Computed values

gas-phase dissociative ionization e⁻ + RhCp(OH2) → Rh(OH2)⁺ + Cp + 2 e⁻ | r2SCAN-D4//ωB97X-D3(BJ) (remark: not checked against measurements; a structure keeps a stray imaginary mode) | thermochemical threshold at 0 K 9.89 eV